First-principles data

CdZn2SeTe2 (C222, no. 21) | HISS | mean atomic volume: 25.6 Å³/atom
Au3CuIn (P3m1) | DFT (PBEsol) | mean atomic volume: 18.7 Å³/atom